{"compound": "amorphous In-Ga oxide (In:Ga = 1:5)", "system": "O atom (of a hydroxyl; neighbours Ga at 1.91 Å (which has 4 O), Ga at 1.95 Å (5 O); H at 0.992 Å; 0.99 Å from the defect) at interstitial H (charge +1; as a hydroxyl; nearest metals Ga at 2.3 Å, Ga at 2.5 Å, Ga at 2.6 Å, Ga at 2.7 Å and Ga at 2.9 Å)", "method": "r2SCAN ΔSCF", "remark": "a learned potential made the glass; without the cell's charged background, about 0.2 eV higher per unit of positive charge", "core-electron binding energy shift ΔCEBE of O 1s from the O mean in the defect-free film [eV]": 1.57}
{"compound": "amorphous oxide of In and Zn in the atomic ratio 1:3", "system": "O atom (neighbours Zn at 1.92 Å (which has 4 O), Zn at 1.98 Å (4 O), Zn at 2.04 Å (4 O), Zn at 2.14 Å (4 O); 2.38 Å from the defect) at an O vacancy holding two H (charge 0; as two H on metals; the missing O was bonded to 4 Zn; nearest metals Zn at 1.7 Å, Zn at 2.0 Å, Zn at 2.5 Å, Zn at 3.1 Å and Zn at 3.4 Å)", "method": "HSE06 ΔSCF on r2SCAN geometries", "remark": "not checked against measurements; a learned potential made the glass; includes a lasting rearrangement of the glass", "core-electron binding energy shift ΔCEBE of O 1s from the O mean in the defect-free film [eV]": -0.35}